Calculated properties

[ωB97X-D3(BJ)] gas-phase oxidative addition of CH₃OH to Rh(CH₂CHCH₂)(CO) to form RhH(CH₂CHCH₂)(CH₃O)(CO): O···H distance for the cleaved bond in the product = 2.65 angstrom, BO_Mayer(O–H) of the broken bond in the product = 0.04, interatomic distance R(Rh-O) of the newly created bond in the product = 1.98 angstrom, Rh–O Mayer bond order in the product (new bond) = 0.70, interatomic distance R(Rh-H) of the newly created bond in the product = 1.50 angstrom, Rh–H Mayer bond order in the product (new bond) = 0.94
[RPBE on rescaled r2SCAN geometries] titanium nitride [Fm3̄m], Cᵢ defect, most stable site, C taken from diamond (remark: not checked against measurements): solution energy without ZPE correction = 5.29 eV
[ωB97M-V/SMD//B3LYP-D4 with no outer waters] aqueous [CuF₃(H₂O)₃] complex, octahedral, triplet: partial charge on Cu from IAO population analysis = 1.83 e, mean IAO partial charge on the F ligands = -0.72 e, average IAO charge per water ligand = 0.11 e, IAO partial charge of the most positively charged hydrogen atom = 0.441 e, spin population ρs(Cu) = 1.15
[PBEsol] W [Im-3m], ordered alloy with Ta on 1 of 16 W sites, neutral W15Ta cell of symmetry Pm-3m, in tension along [100], other stresses relaxed (remark: not checked against measurements; earlier instabilities weren't tested; too small to tell from the k-mesh's error): relative change in ideal tensile strength (ITS) compared with the undoped material = 1.4 %
[harmonic transition-state theory on RPBE//rev-vdW-DF2] the reaction SiH3Cl* → SiH2Cl* + H* on Si-terminated tetragonal MoSi2(112) precovered with 19.4 Mo per nm², 1.24 nm² cell (remark: the path may rise further; only an estimate, as no saddle converged): log10 of the reactive sticking probability at 300 °C = -2.6
[PBEsol] layered hexagonal AlN co-doped with 4.17 cat% Sr and 4.17 cat% Hf, held flat, stress-free, one quasi-random Al44Sr2Hf2N48 cell (remark: not checked against measurements): relative energy (wurtzite phase = 0) = 196.4 meV per formula unit
[HSE06] α-quartz SiO2 [P3221], Ga on Si's site next to interstitial Cu, in its lowest form at each charge (remark: not checked against measurements): ΔEf (q = 0) at a hydrostatic volume change ΔV/V0 = -1.5% = 68 meV, ΔEf (q = 0) at a hydrostatic volume change ΔV/V0 = +1.5% = -63 meV, ΔE_form (-2% biaxial strain, (001) plane, q = 0) = 209 meV, ΔE_form (+2% biaxial strain, (001) plane, q = 0) = -186 meV, change in defect formation energy at -1% strain under uniaxial stress along [100] for charge state 0, most favorable orientation = 27 meV, change in defect formation energy at +1% strain under uniaxial stress along [100] for charge state 0, most favorable orientation = -60 meV
[LAK with a full core hole on r2SCAN geometries] amorphous oxide of Ga and Zn in the atomic ratio 2:1, O atom (neighbours Ga at 1.86 Å (which has 4 O), Ga at 1.87 Å (4 O), Zn at 1.98 Å (4 O); 2.4 Å from the defect) at an O vacancy (charge +2; the missing O was bonded to 2 Ga and 1 Zn; nearest metals Zn at 1.7 Å, Ga at 2.2 Å, Ga at 2.6 Å, Ga at 3.1 Å and Zn at 3.1 Å) (remark: such values missed their lab check; a learned potential made the glass; includes a lasting rearrangement of the glass): chemical shift of the O K absorption edge onset vs. the same atom with the defect absent = 0.31 eV, O K-edge absorption centroid shift relative to the same atom without the defect = -0.47 eV
[PBEsol ΔSCF on r2SCAN+rVV10 geometries] hydroxylated anatase TiO2(001), with 4.7 terminal OH per nm², C atom (in C7H20NSi, which has no bond to the surface; bonded to 3 H and Si; C-Si 1.87 Å) of reacted SiMe3(NEt2) (turned into C7H20NSi (with H from the slab, with no bond to the surface)), coverage 0.78 per nm² (remark: its lab check passed, but had no case like this; the real surface's full reconstruction is left out; other products may be lower): BE(C 1s) relative to E_vac of the surface prior to adsorption (single-line experimental calibration) = 290.94 eV
[rev-vdW-DF2] CF₂C(O)O on O-precovered Ir(111) (5.8 O/nm²), 1.03 nm² cell (remark: this method missed its lab check on clean surfaces): energy of formation from H₂O(g), CH₄(g), HF(g) and H₂(g) = 4.27 eV, coverage-induced change in adsorption energy from the clean surface (positive if weaker) = 0.28 eV
[LAK with a full core hole on r2SCAN geometries] a-InGaZnO₄ obtained at a quenching rate of 270 K ps⁻¹, mean spectrum of 8 random O atoms, defect-free, quenched sample 6, 1 eV broadening, energy scale calibrated to ZnO's measured peak (remark: such values missed their lab check; a learned potential made the glass): photon energy at which the O K-edge absorption cross section first reaches 0.25 Mb = 532.01 eV, center of gravity of the O K-edge absorption from 528 to 548 eV = 538.50 eV, photon energy hν of the single maximum in the O K-edge photoabsorption cross-section = 534.3 eV
[r2SCAN+rVV10//rev-vdW-DF2] step CH₂NH* → CH₂* + NH* on the θ phase of CuAl₂, (101) facet, Al/Cu-terminated (remark: the same calculation in rev-vdW-DF2 missed its lab check): energy barrier for the surface reaction from the adsorbed initial state = 1.28 eV, ETS relative to the gas-phase reactant = -0.60 eV
[r2SCAN+rVV10] freestanding (2̄01)-oriented film of θ-phase Al₂O₃ (C2/m, 6 cation layers thick), indexed on a 11.8 × 2.9 × 5.6 Å cell, 2×1 cell, with 2 HF taken up on each face per 41 Å² cell (remark: not checked against measurements): average net cation charge from Bader analysis in cation layer 1 from the surface, mean of both surfaces = 2.52 e, average net cation charge from Bader analysis in cation layer 2 from the surface, mean of both surfaces = 2.51 e, average net cation charge from Bader analysis in cation layer 3 from the surface, mean of both surfaces = 2.50 e
[LDA] monoclinic P21/c HfO₂ co-doped with Y (3.12%) and P (3.12%) on the cation sublattice, stress-free, one quasi-random Hf30YPO64 cell (remark: not checked against measurements): energy above the polar orthorhombic phase (Pca2_1) = -40.9 meV per formula unit
[TASK on r2SCAN geometries] GaAs (F-43m) with Al replacing 1.56% of the Ga atoms (3.4×10²⁰ cm⁻³), periodic array of neutral dopants, at the undoped r2SCAN lattice, no spin-orbit coupling (remark: not checked against measurements): CB velocity ratio (doped/undoped, corrected for zone folding, at the EF expected for 1 e⁻ per dopant) = 1, Bloch character of the unfolded conduction band at the filling level for one electron per dopant atom = 99 %, projection of the conduction band onto Al atoms at the Fermi energy for one electron per dopant atom = 0.2 %, replaced-atom character of the undoped conduction band at the energy corresponding to a filling of one electron per dopant = 1.0 %
[r2SCAN+rVV10 on rev-vdW-DF2 geometries] HfO₂(1̄11) (monoclinic, clean surface), ordered monolayer of the carboxylic acid C8H8O2 (R-COOH → RCOO* + H*, R = benzyl, H* on a surface anion), 4.58 molecules per nm², 2 per cell (remark: this kind of calculation missed its lab check; such changes were mostly too negative): ΔWF upon coating (vacuum-level offset, band bending not included) = -0.89 eV
[PBEsol ΔSCF on r2SCAN+rVV10 geometries] am-Ta₂O₅ with a surface OH concentration of 4.7 per nm², O atom (bonded to H and C, and to Ta of the surface) of intact adsorbed EtOH, coverage 0.79 per nm² (remark: not checked against measurements; one small patch, and a learned potential made the glass; the surface is metastable, as it has a lower form): O 1s BE shift relative to O bonded to H and C in gaseous ethyl alcohol = -0.44 eV
[PBEsol ΔSCF on r2SCAN+rVV10 geometries] dimerized Si(100) (2×1) with a monolayer of H, one on each dimer atom, C atom (in C5H12CuNO; bonded to H, O and 2 C) of the adsorbed product of the step Si-H* + Cu(dmap)2 → Si-Cu(dmap)* + Hdmap (dmap = 1-dimethylamino-2-propoxo), coverage 0.85 per nm² (remark: not checked against measurements; the product may have lower forms): C 1s binding energy shift relative to C bonded to 4 H in gas-phase CH₄ = -0.38 eV
[finite-field PBEsol] β-Si₃N₄(0001) surface terminated with 6.0 NH₂ and 6.0 NH per nm², those unreacted N-H bonds that were held in place (12 per cell) around the step N-H* + HfBr4 → N-HfBr3* + HBr, 1.5 nm² cell (remark: not checked against measurements; each bond is taken as a local mode): total infrared stretching intensity before the reaction step, polarised perpendicular to the surface = 143 km/mol
[B3LYP-D4/C-PCM] aqueous cleavage of the In-N bond of In(OH)F(H₂O)-NHIn(OH)₂(H₂O) (a cluster model of InN) by H₂O₂ (keeping its O-O bond), 3 further explicit waters, etchant at 1 mol/L, a path on which the metal first binds the new group (remark: this method missed its lab check; the metal has fewer neighbors than in many solids, so may react far more easily than its film; the metal may hold too few waters; ωB97M-V's barriers on metals are below measured ones; forms with a further bridge, which can be much lower, were left out): free energy difference at 25 °C between the two points that fix the ωB97M-V barrier (upper minus lower) = 63.4 kJ/mol
[B3LYP-D4/C-PCM] transition state in the aqueous oxidation of the Ge-Ge bond of GeH2(GeH3)-GeH3 (a cluster model of germanium) by Br2, 3 further explicit waters, etchant at 1 mol/L, one-step oxidation; at this point: 2 Ge-Br bonds form, Ge-Ge breaks and Br-Br breaks: germanium–germanium separation along the bond to the leaving group = 2.738 angstrom, absolute value of the imaginary frequency = 129 1/cm, forming Ge–Br bond distance = 2.813 angstrom, forming bond–leaving group bond angle = 63 °
[HSE06 ΔSCF on r2SCAN geometries] amorphous phase of In-Ga-Zn-O with 1:4:1 cation stoichiometry, Ga atom (with a share of the trapped electrons; neighbours O at 1.88, 1.92 and 1.94 Å; nearest metal Ga at 2.56 Å; 1.84 Å from the defect) at an O vacancy holding one H (charge -1; as H on metal; the missing O was bonded to 3 Ga and 1 Zn; nearest metals Ga at 1.5 Å, Ga at 1.8 Å, Zn at 2.2 Å, Ga at 2.4 Å and Zn at 3.4 Å) (remark: not checked against measurements; a learned potential made the glass; it may ionize in a larger cell; metals trap two of the electrons, and in HSE06 such forms are almost never as stable as charge +1; without the cell's charged background, about 0.2 eV higher per unit of positive charge): Ga 2p core-level binding energy shift relative to the Ga average in the defect-free film = -0.94 eV
[HSE06] monoclinic ZrO2 [P21/c], Ge on Zr's site next to N on O's site, in its lowest form at each charge (remark: its two charges lie on unlike sites or axes; not checked against measurements): (+3/+1) charge transition level above the VBM at -1.5% hydrostatic volume change = 2.111 eV, (+3/+1) charge transition level above the VBM at +1.5% hydrostatic volume change = 2.169 eV, ε(+3/+1) − E_VBM at -2% biaxial (001) strain = 2.054 eV, thermodynamic transition level ε(+3/+1) relative to the valence band maximum, uniaxial stress along [100] giving -1% strain = 2.113 eV, thermodynamic transition level ε(+3/+1) relative to the valence band maximum, uniaxial stress along [100] giving +1% strain = 2.156 eV
[RPBE] O diffusing along a symmetric Σ5 (310)[001] tilt boundary in BCC niobium (remark: the same calculation in r2SCAN missed its lab check): Arrhenius activation energy for diffusion along [001], including any point-defect formation term = 0.46 eV, Arrhenius activation energy for diffusion along [13̄0], including any point-defect formation term = 0.46 eV, minimum activation energy over directions, referenced to bulk diffusion = -0.46 eV, activation energy in the easiest direction minus the bulk value, plus the segregation energy = -0.71 eV